{"compound": "B at the Σ11 (113)[1-10] symmetric tilt grain boundary in fcc Ir", "system": "most stable interstitial site, one solute atom per 0.86 nm²", "method": "r²SCAN", "remark": "this method missed its lab check", "segregation energy from an interstitial site in bulk Ir (negative if bound) [eV]": -1.12}
{"compound": "NiI2_ad → NiI_ad + I_ad on δ-Ni2Si (100) (Ni-terminated, axes b < a < c)", "method": "RPBE//rev-vdW-DF2", "remark": "no saddle, as the path falls straight to the products; the top lies below the separated reactants or products", "energy of the proposed path's top above the adsorbed reactant [eV]": -0.05}